{"formula": "electron-induced ion-pair dissociation of gaseous RuH2(CO)2 into CO⁺ and RuH2(CO)⁻", "xc": "ωB97M-V//ωB97X-D3(BJ)", "remark": "not checked against measurements", "thermochemical threshold energy at 0 K [eV]": 14.79}
{"formula": "a-SiO2 with an OH site density of 4.1 sites/nm²", "case": "reaction O-H* + MoCl5 → O-MoCl4* + HCl at a full inhibitor layer of pinacolborane (bound by HBpin + H* → BC6H12O2* + H2; 2.8 per nm²), less one molecule per cell,, supercell area 1.45 nm², p_gas = 10 Pa", "xc": "transition-state theory on HSE06-D3(BJ)//r2SCAN+rVV10", "remark": "not checked against measurements; one patch of a glass that a learned potential made; the slab has a lower form; with estimated vibrations", "Arrhenius activation energy of the reaction from the adsorbed state (400 °C) [eV]": 1.05, "log10 of the rate constant of the reaction from the adsorbed state in s⁻¹ (400 °C)": 4.2, "log10 of the reverse rate constant in s⁻¹ (400 °C)": 7.9, "Arrhenius activation energy of desorption of the gaseous product (400 °C) [eV]": 0.25, "log10 of the rate constant of desorption of the gaseous product in s⁻¹ (400 °C)": 12.5, "log10 of the reaction probability per collision (400 °C)": -6.7}
{"formula": "molybdenum", "sg": "Im-3m, cubic", "case": "free-standing (110) slab, 2.9 nm thick,, slab of 13 atomic layers, ordered H adlayer (7.1 atoms/nm²) on the top surface, 300 K, transport along [1-1-1], projected onto atomic spheres", "xc": "DFT-r2SCAN", "share of the ballistic conductance (layer 6 from the top) [%]": 7.2, "share of the ballistic conductance (layer 7 from the top) [%]": 7.1, "share of the ballistic conductance (layer 8 from the top) [%]": 7.3, "share of the ballistic conductance (layer 9 from the top) [%]": 7.0, "share of the ballistic conductance (layer 10 from the top) [%]": 7.0, "share of the ballistic conductance (layer 11 from the top) [%]": 6.9}
{"formula": "O-vacancy defect in a-In-Ga-Zn-O of metal composition In:Ga:Zn = 5:1:6 (atomic)", "case": "O site avg., first neighbours = 1 In + 1 Ga + 2 Zn", "xc": "DFT-r2SCAN", "remark": "a learned potential made the glass; not checked against measurements", "energy relative to the average O site (charge +2) [eV]": 0.14}
{"formula": "am-InGaZnO4", "case": "O atom (neighbours Ga at 1.80 Å (which has 4 O), Zn at 1.99 Å (4 O), Zn at 2.04 Å (5 O)), defect-free melt-quenched model 1, after rearrangement to a lower-energy configuration, 1 eV broadening, energies calibrated against the measured peak of ZnO", "xc": "LAK with a full core hole on r2SCAN geometries", "remark": "not checked against measurements; a learned potential made the glass", "peak cross-section of the O K-edge absorption (1st of 2 peaks) [Mb]": 0.93, "peak cross-section of the O K-edge absorption (2nd of 2 peaks) [Mb]": 0.88}
{"formula": "freestanding (101)-oriented ZrO2 thin film 8 cation layers thick, cut from the ferroelectric orthorhombic Pca2_1 phase", "case": "polar axis ∥ c, 1×2 cell (74 Å²), F⁻ added on the (+) face and O→F substitution on the (−) face, 3 each per cell", "xc": "r2SCAN+rVV10", "remark": "not checked against measurements", "mean bond length of F bound to 1 cation (at the polarization's negative face) [Å]": 1.93, "mean Bader charge of F bound to 1 cation (at the polarization's negative face) [e]": -0.72, "mean bond length of F bound to 2 cations (at the polarization's negative face) [Å]": 2.20, "mean Bader charge of F bound to 2 cations (at the polarization's negative face) [e]": -0.79, "mean bond length of O bound to 2 cations (at the polarization's negative face) [Å]": 2.00, "mean Bader charge of O bound to 2 cations (at the polarization's negative face) [e]": -1.26}
{"formula": "(0001) slab in vacuum with 7 cation layers cleaved from bulk wurtzite ZnO (space group P6_3mc)", "case": "before adsorption", "xc": "r2SCAN+rVV10", "remark": "not checked against measurements", "mean bond length in cation layer 7 (counted from the polarization's positive face) [Å]": 1.914}
{"formula": "wurtzite aluminium nitride", "case": "Al-site Re (Re_Al), charge 0, atom: Al with 4 N at 1.89 to 1.95 Å, 4.5 Å from the defect", "xc": "HSE06 ΔSCF on r2SCAN geometries", "remark": "such values missed their lab check, which had only other elements", "core-level Al 2p binding-energy shift (relative to the perfect crystal) [eV]": 0.31}
{"formula": "Cl* on clean Ni(111)", "case": "1.20/nm² coverage", "xc": "vdW-DF2", "shortest bond from adsorbate Cl to surface Ni [Å]": 2.39}
{"formula": "amorphous HfO2 with 6.7 OH per nm²", "case": "reaction FC6H4NH2 → FC6H4NH2* (which only swaps a proton with the surface), 1.19 nm² cell, gas at 10 Pa", "xc": "transition-state theory on r2SCAN+rVV10", "remark": "this method missed its lab check on sticking probabilities; a lower path may exist; one patch of a glass that a learned potential made; the saddle may be that of another motion; the step only swaps a proton, and leaves the molecule whole", "Arrhenius activation energy of the reaction from the adsorbed state (250 °C) [eV]": 1.13, "log10 of the prefactor of the reaction from the adsorbed state in s⁻¹ (250 °C)": 13.1, "log10 of the rate constant of the reaction from the adsorbed state in s⁻¹ (250 °C)": 2.2, "log10 of the forward rate per site in s⁻¹, ignoring the reverse reaction (250 °C)": 0.6}
{"formula": "reaction Rh(EtCp)(cod)* → Rh(cyclo[C(CHCH3)CHCHCHCH])(cod)* + H* on Rh(111) precovered with 1.3 (EtCp) per nm²", "case": "1.57 nm² cell, cod: 1,5-cyclooctadiene", "xc": "harmonic transition-state theory on r2SCAN+rVV10//rev-vdW-DF2", "remark": "the same calculation in rev-vdW-DF2 missed its lab check on clean surfaces' barriers; any barrier to entering the layer is left out; the slab's lower magnetic state isn't used; may be too fast, as any rise to the separated fragments isn't counted", "log10 of the reaction probability per collision from the gas (300 °C, if the layer doesn't block it)": 0.0}
{"formula": "lead zirconate titanate 50/50", "sg": "R3m, rhombohedral", "case": "interstitial Al (Al_i)", "xc": "DFT-r2SCAN", "Bader charge of the Al atom (defect charge +3) [e]": 2.53, "Bader charge of the Al atom (defect charge +1) [e]": 2.48}